Calculated properties

* Zn$_{3}$CrN$_{4}$ in Pmn2$_{1}$, no. 31, (010) surface, no spin: r²SCAN ionization potential 5.23 eV